Computed values

SbAsTe$_3$ (No. 12), sheet, 2 layers thick by HSE03 => computed band-gap energy 0.59 eV
B20 PtAl (001) (No. 198), 9.7 Å thin film by r2SCAN => surface energy σ 1.55 J/m^2
TiCoP (001) (No. 62), 13.5 Å thin film by r2SCAN => surface energy σ 2.83 J/m^2
CsLiI$_2$ (100) (No. 129), 11.0 Å thin film by HSE06 => nearest-neighbor distance averaged over all atoms 3.000 Å, slab thickness between the outermost nuclei 9.060 Å, closest atom–atom distance 2.658 Å
Ag$_2$Cu$_5$Al$_5$ (No. 156) by r2SCAN => lattice parameter along the a axis 2.780 Å, length of lattice vector c 25.45 Å
PdSnSe$_4$ (No. 12), sheet, 2 layers thick by HSE06+D3 => computed minimum vertical band gap 1.395 eV
Mg$_2$NF (No. 141) by r2SCAN => onset energy of strong light absorption (abs. coeff. 10/μm) 4.316 eV, optical reflectivity at a wavelength of 589 nm 9.511 %, refractive index at 589 nm 1.892, extinction coefficient k at 589 nm 0.000, refractive index at 193 nm 2.036, extinction coefficient k at 193 nm 0.588
SrTa2O6 (C2/m), (010) surface, 3.9 Å film by PBEsol => E$_{vac}$ − E$_{VBM}$ 7.11 eV
Zr$_3$CoSi$_2$ (001) (No. 62), 10.3 Å thin film by HSEsol (remark: doubtful: it includes the strain energy of another functional's geometry) => surface energy σ 2.09 J/m^2
CeAgGe, (11-20) film, ca. 9 Å thick, outermost cerium exchanged for gadolinium by PBEsol => largest on-site spin moment 6.984 μB
V$_2$W$_2$CN$_3$ (No. 42), neutral vanadium-site vacancy, relative to the pure elements, supercell of 24 atoms by HSE06 (remark: doubtful: it includes the strain energy of another functional's geometry) => formation enthalpy 4.55 eV
RuAl$_6$ (No. 63), Co dopant on a Ru site, 1-in-4 replacement by r2SCAN => N(E) within ~0.4 eV of E$_F$ 0.284 states/eV per atom
Hf$_2$CuIn (100) (No. 139), 6.6 Å thin film by PET-OMat-S (machine-learned potential) => surface energy σ 1.49 J/m^2
In$_4$AlGa$_7$P$_6$As$_6$ (No. 1) by PET-OMAD-S+D3(BJ) (machine-learned potential) => longitudinal acoustic velocity (polycrystalline average) 4.851 km/s, isotropic aggregate V$_S$ 2.615 km/s, θ$_D$ from elastic constants 308.2 K
Th$_2$NBiO (No. 119) by HSE06 => computed band-gap energy 0.87 eV
Fe$_4$CoPdNi$_2$ (No. 6), neutral Fe antisite on the Co site (site 2 of 2), relative to the pure elements, supercell of 48 atoms by r2SCAN => formation enthalpy 0.47 eV
CdInSbSe (No. 160), Al dopant on a Cd site, 1-in-7 replacement by r2SCAN+SOC (remark: doubtful: it includes the strain energy of another functional's geometry) => substitution energy E$_{sub}$ 0.61 eV
In$_4$AlP$_4$As (No. 44), Cd dopant on an In site (site 3 of 4), 1-in-12 replacement by r2SCAN => substitution energy E$_{sub}$ 1.23 eV
plutonium(III) iodide (PuI$_3$) (No. 63), sheet, 2 layers thick by rVV10+U (remark: doubtful) => N(E) within ~0.2 eV of E$_F$ 0.556 states/eV per atom, spin polarisation in the vicinity of the Fermi level 84.88 %
In$_5$Se$_8$ (No. 119), Pb dopant on an In site (6-fold site), 1-in-10 replacement by PBEsol (remark: doubtful: the average over energy may be far from the value at the Fermi level itself, and can even change the other way) => N(E) within ~0.4 eV of E$_F$ 0.604 states/eV per atom
Pd$_9$AuIn$_2$ (No. 123), neutral Pd-site vacancy (site 2 of 4), supercell of 24 atoms by SCAN+rVV10 => N(E) within ~0.4 eV of E$_F$ 0.770 states/eV per atom
CaThI6 (C2/m), sheet, 1 layer by rVV10 => E$_{vac}$ − E$_{VBM}$ 6.43 eV
Pt$_2$Co$_3$Ni$_2$Al$_7$ (No. 10) by LDA (remark: doubtful: it includes the strain energy of another functional's geometry) => excess enthalpy over a mechanical mixture of P2/m Pt$_2$Ni$_5$Al$_7$ and P2/m Pt$_2$Co$_5$Al$_7$ 16.21 meV per atom
Gd$_4$RhIn (No. 216), neutral interstitial Gd, supercell of 24 atoms by PBEsol (remark: doubtful: the result may have an error that comes from the set-up or the analysis) => maximum host-atom displacement 2.039 Å
CaSn$_3$Se$_4$ (No. 65), neutral Sn-site vacancy (site 2 of 2), relative to the pure elements, supercell of 32 atoms by HSE06 (remark: doubtful: it includes the strain energy of another functional's geometry) => formation enthalpy 1.07 eV
Zr$_8$Bi (No. 139) by r2SCAN+SOC (remark: doubtful: it includes the strain energy of another functional's geometry) => enthalpy of formation -0.10 eV/atom
MnPtCuAl (F-43m) by r2SCAN => net magnetic moment μ 1.02 μB/atom
La$_2$InGe (110) (No. 38), 9.4 Å thin film by LDA => E$_{vac}$ − E$_F$ 3.49 eV
SnGeS$_2$Se$_2$ (No. 11) by rVV10 => volume per atom 23.7 Å3/atom
Mn$_3$FeZn$_2$Al$_2$ (No. 69) by r2SCAN => mean interatomic distance between manganese and its 12 nearest neighbouring atoms 2.661 Å
MnBe$_5$Te$_6$ (No. 8) by HSE06 => B$_0$ 56 GPa
VRu$_2$Si (No. 131) by LDA (VWN) => N(E) within ~0.4 eV of E$_F$ 0.838 states/eV per atom, largest on-site spin moment 0.000 μB